With HSE06 hybrid DFT, we obtain for CaB6O4N4 (Pbcn) an energy of formation of -2.0 eV/atom.
With r2SCAN+rVV10, we obtain for Mg4HgCd2ZnSb16 (P1) an energy of formation of -0.1 eV/atom.
Calculations on KSrCu2Sb2 (potassium strontium copper antimonide) (P-3m1) with r2SCAN+rVV10 yield an energy of formation of -0.6 eV/atom.
With r2SCAN meta-GGA, we obtain for Li7I6Br (R3) an energy of formation of -1.4 eV/atom.
Calculations on NaTl2LaS3 (P21/m) with r2SCAN+rVV10 yield an energy of formation of -1.4 eV/atom.
With r2SCAN meta-GGA, we obtain for NbGaAl4 intermetallic (P6_322) an energy of formation of -0.2 eV/atom.
With r2SCAN meta-GGA, we obtain for Ge3Te4S2 (Fdd2) an energy of formation of -0.1 eV/atom.
Calculations on Rb8Ge4Sb4O3S13I4 (P1) with r2SCAN+rVV10 yield an energy of formation of -1.1 eV/atom.